Simulation summary

Mo-site Pt in free-standing 2H-MoS₂ single layer by r2SCAN+rVV10 (remark: not checked against measurements) -> formation energy when neutral (from fcc Pt and bcc Mo) 5.02 eV
Zr on W's site in free-standing monolayer 2H-WS2 by HSE06 hybrid DFT (remark: not checked against measurements) -> formation energy when neutral (from hcp Zr and bcc W) -0.39 eV